Calculated properties

Q: What does r2SCAN give for gallium niobate (space group C2/m, No. 12)?
A: The modulus of rigidity (G) is 67 GPa and the tensile modulus is 180 GPa.

Q: What does Meep, on r2SCAN+U with the gap of HSE06 give for Mn2RhO6 (space group P42/mnm)?
A: The wire-grid extinction ratio (ER) at λ = 365 nm is 24.2 dB and the pass-axis transmittance of the wire grid at 365 nm is 68 %.